[ωB97M-V//ωB97X-D3(BJ)] CrOF → CrO + F (gas phase) (remark: not checked against measurements): D_0 = 5.59 eV
[ωB97M-V//ωB97X-D3(BJ)] gas-phase dissociation guan → (CH3)2CHNC(N(CH3)2)NC(CH3)2 + H, parent molecule: the neutral radical of the N,N'-diisopropyl-2-dimethylamidoguanidinato ligand (remark: not checked against measurements): D_0 = 1.10 eV
[ωB97M-V//ωB97X-D3(BJ)] removal of CO from gaseous Mo(CO)2 to leave Mo(CO) (remark: not checked against measurements; a ground state's spin is unsure): D_0 = 1.60 eV
[CCSD(T)//ωB97X-D3(BJ)] AlF2Br → AlFBr + F (gas phase) (remark: not checked against measurements): D_0 = 6.65 eV
[B2GP-PLYP-D3(BJ)//ωB97X-D3(BJ)] FeF(CO)2 → Fe(CO)2 + F (gas phase) (remark: not checked against measurements; the double hybrid and the other functionals disagree; a ground state's spin is unsure; spin-contaminated): D_0 = 4.18 eV
[ωB97M-V//ωB97X-D3(BJ)] removal of OAc from gaseous Mo(OAc)3 to leave Mo(OAc)2 (remark: not checked against measurements): D_0 = 4.29 eV
[PBE0-D3(BJ)//ωB97X-D3(BJ)] the gas-phase dissociation C2F6 → C2F5 + F, parent molecule: hexafluoroethane (remark: not checked against measurements): D_0 = 5.18 eV
[B2GP-PLYP-D3(BJ)//ωB97X-D3(BJ)] AlHF2 → AlHF + F (gas phase) (remark: not checked against measurements): D_0 = 6.74 eV
[r²SCAN-D4//ωB97X-D3(BJ)] the gas-phase dissociation TaF3Cl → TaF2Cl + F (remark: not checked against measurements): D_0 = 5.97 eV
[r²SCAN-D4//ωB97X-D3(BJ)] gas-phase dissociation BH3(SMe2) → BH2(SMe2) + H (remark: not checked against measurements): D_0 = 3.78 eV
[r²SCAN-D4//ωB97X-D3(BJ)] YCl2 → YCl + Cl (gas phase) (remark: not checked against measurements): D_0 = 5.38 eV
[r²SCAN-D4//ωB97X-D3(BJ)] MoCl5(OH) → MoCl4(OH) + Cl (gas phase) (remark: not checked against measurements): D_0 = 1.65 eV
[r²SCAN-D4//ωB97X-D3(BJ)] Mn–Cl bond in gas-phase MnCl (remark: not checked against measurements): D_0 = 4.09 eV
[ωB97M-V//ωB97X-D3(BJ)] gas-phase dissociation SiF2(NMe2) → SiF(NMe2) + F (remark: not checked against measurements): D_0 = 4.31 eV
[B2GP-PLYP-D3(BJ)//ωB97X-D3(BJ)] gas-phase dissociation Zr(NMe2)2 → Zr(NMe2) + NMe2 (remark: not checked against measurements; a ground state's spin is unsure): D_0 = 3.86 eV
[CCSD(T)//ωB97X-D3(BJ)] the gas-phase dissociation SnHCl → SnH + Cl (remark: not checked against measurements): D_0 = 3.81 eV
[CCSD(T)//ωB97X-D3(BJ)] CH3CF2CH3 → CH3CFCH3 + F (gas phase), parent molecule: 2,2-difluoropropane (remark: not checked against measurements): D_0 = 5.22 eV
[B2GP-PLYP-D3(BJ)//ωB97X-D3(BJ)] the gas-phase dissociation Co(CO)(NO)(CNMe) → Co(CO)(CNMe) + NO, CNMe: methyl isocyanide (remark: not checked against measurements; the double hybrid and the other functionals disagree; spin-contaminated): D_0 = 0.61 eV
[CCSD(T)//ωB97X-D3(BJ)] the gas-phase dissociation GaCl(OEt) → Ga(OEt) + Cl (remark: not checked against measurements): D_0 = 2.09 eV
[r²SCAN-D4//ωB97X-D3(BJ)] gas-phase dissociation La(iPr-fmd) → La + iPr-fmd, iPr-fmd: N,N'-diisopropylformamidinato (remark: not checked against measurements; a ground state's spin is unsure; an atom's spin-orbit lowering may be too small): D_0 = 3.93 eV
[PBE0-D3(BJ)//ωB97X-D3(BJ)] gas-phase dissociation ZnMe(NEtMe) → ZnMe + NEtMe (remark: not checked against measurements): D_0 = 2.85 eV
[ωB97M-V//ωB97X-D3(BJ)] gas-phase dissociation AsH2(NMe2) → AsH2 + NMe2 (remark: not checked against measurements): D_0 = 2.25 eV
[B2GP-PLYP-D3(BJ)//ωB97X-D3(BJ)] GaOF → GaO + F (gas phase) (remark: not checked against measurements): D_0 = 4.88 eV
[ωB97M-V//ωB97X-D3(BJ)] gas-phase dissociation SnEt3Cl → SnEt2Cl + C2H5 (remark: not checked against measurements): D_0 = 2.74 eV